DFT results

## amorphous InGaZnO4 with 6.9 OH per nm², band of the O-H stretch of weakly hydrogen-bonded OH bonded to Ga (one mode per cell) at the reacting site after the step O-HfCl3* + H2O → O-HfCl2(OH)* + HCl (earlier: HfCl4 binds at O-H and loses Cl as HCl), 1.2 nm² cell
DFT-PBEsol results
remark: one small patch, and a learned potential made the glass; other bonds also changed, which the equation doesn't show; the product may have lower forms
mean internuclear distance r of the bonds taking part in the stretch: 0.982 Å

## β-Si3N4(0001) (NH2: 6.0 nm⁻², NH: 6.0 nm⁻²), band of the antisymmetric N-C stretch of CH3 bonded to N (2 modes per cell) at the reacting site after the step N-H* + SiMe2(NMe2)2 → N-SiMe(NMe2)2* + CH4, A_cell = 1.5 nm²
DFT-PBEsol results
remark: the product may have lower forms
mean internuclear distance r of the bonds taking part in the stretch: 1.444 Å

## (101)-oriented alpha-cristobalite SiO2 with 4.9 Q3 Si-OH surface sites per nm², band of the O-H stretch of hydrogen-bonded OH bonded to Hf (one mode per cell) at the reacting site before the step O-Hf(C5H5)(NMe2)(OH)* + H2O → O-Hf(C5H5)(OH)2* + HNMe2 (earlier: HfCp(NMe2)3 binds at O-H and loses NMe2 as HNMe2, then H2O replaces the grafted group's NMe2 with OH, releasing HNMe2), A_cell = 1.6 nm²
DFT-PBEsol results
mean internuclear distance r of the bonds taking part in the stretch: 0.986 Å

## pristine Si(001)(2×1), band of the Si-H stretch of SiH bonded to Ge and two Si (one mode per cell) at the reacting site after the step SiHCl3(g) → SiCl3* + H* (at the two atoms of one dimer (bare Si and bare Ge)), A_cell = 2.4 nm²
DFT-PBEsol results
remark: the product may have lower forms
mean internuclear distance r of the bonds taking part in the stretch: 1.506 Å

## ZB ZnS(110) at a coverage of 1 H2S per top-layer Zn (2/3 as H2S*, 1/3 as SH* + H*), band of the free S-H stretch of weakly hydrogen-bonded SH2 bonded to Zn (one mode per cell) at the reacting site after the step S-H* + HfCl4 → S-HfCl3* + HCl, A_cell = 1.2 nm²
r2SCAN+rVV10 results
remark: the product may have lower forms
mean internuclear distance r of the bonds taking part in the stretch: 1.345 Å
Cartesian harmonic force constant k coupling the two atoms along their bond: 24.8 eV/Å²

## bare AlN(10-10), band of the C-H stretch of CH3 bonded to N (the 3rd highest in wavenumber of 6 such; one mode per cell) at the reacting site after the step Hf(NMe2)4 → Hf(NMe2)3* + NMe2*, A_cell = 0.9 nm²
rev-vdW-DF2 results
remark: the product may have lower forms
mean internuclear distance r of the bonds taking part in the stretch: 1.100 Å

## bare Ru(0001), band of the symmetric Ru-C stretch of CH3 bonded to three Ru (one mode per cell) at the reacting site after the step NMe2* → NMe* + CH3* (earlier: NMe2 is adsorbed alone), 1.0 nm² cell
rev-vdW-DF2 results
remark: the product may have lower forms
mean internuclear distance r of the bonds taking part in the stretch: 2.291 Å

## amorphous HfO2 with 6.7 OH/nm², band of the Hf-Cl stretch of Cl bonded to Hf (mixed with the antisymmetric Hf-O stretch of OH bonded to two Hf; Hf-O stretch of OH bonded to two Hf; 2 modes per cell) at the reacting site before the step O-H* + O-HfCl3* → (O)2HfCl2* + HCl (earlier: HfCl4 binds at O-H and loses Cl as HCl), A_cell = 1.2 nm²
rev-vdW-DF2 results
remark: one small patch, and a learned potential made the glass
mean internuclear distance r of the bonds taking part in the stretch: 2.358 Å

## clean (111) surface of rhodium, band of the symmetric C-H stretch of CH3 bonded to C (the higher in wavenumber of 2 such; one mode per cell) at the reacting site after the step ZnEt2 → ZnEt* + Et*, A_cell = 1.0 nm²
DFT-PBEsol results
remark: the product may have lower forms
mean internuclear distance r of the bonds taking part in the stretch: 1.105 Å